First-principles data

- monoclinic TiTa5C3 (space group C2/m, No. 12), (010) facet: r²SCAN surface energy 3.1 J/m2
- tetragonal YNi4In6 (space group I-42m, No. 121): r²SCAN volume 19 Å³/atom
- AgZn2Al (space group Pmm2), (101) surface: r²SCAN adsorption energy of whole CH4 in r2SCAN -0.10 eV
- NaGdGeO4 (space group Pnma): an estimate of Ce³⁺'s light (r2SCAN+U ΔSCF and a learned potential's force constants) estimated Stokes shift of Ce³⁺ 0.52 eV, estimated width of each of Ce³⁺'s two emission bands at 300 K 318 meV
- AuCu3-type GdSn3: r²SCAN magnetic moment 0.0 μB/atom
- tetragonal MgNb2Ru3 (space group P4/mmm, No. 123): r²SCAN surface energy of the lowest termination of the easiest face 0.80 J/m², work function of the lowest termination of the easiest face 2.81 eV
- AgZn3InS5 (space group P1): r2SCAN+rVV10 formation energy -0.8 eV/atom
- Sr4Sn4O11 (space group P1): G0W0@r2SCAN, before the exciton theoretical band gap by G0W0, before the exciton 2.49 eV
- orthorhombic Zr2Ga3 (space group Fdd2, No. 43), element: Ga, temperature: 1200, vacancies: 2: PET-MAD, by classical dynamics log10 of Ga's tracer diffusion coefficient (or its upper limit) at 1200 K with 2% of its sites empty, in dynamics under a universal potential -7.34 cm²/s, activation energy of Ga's diffusion with 2% of its sites empty, in dynamics under a universal potential 0.55 eV
- Zn2GeS4 (space group I-4), elements: metals: r²SCAN energy of the cheapest swap of two unlike atoms 1.38 eV
- Mn3O2(BO3) (space group Pbam): r2SCAN+U largest atomic moment 4.21 μB, magnetisation 0.00 T, lead of parallel spins over the best other order -38 meV per magnetic atom
- α-BaZn2As2: HSE06 with spin-orbit coupling where it matters, averaged at 300 K, over all directions mean hole mass in HSE06 0.35 mₑ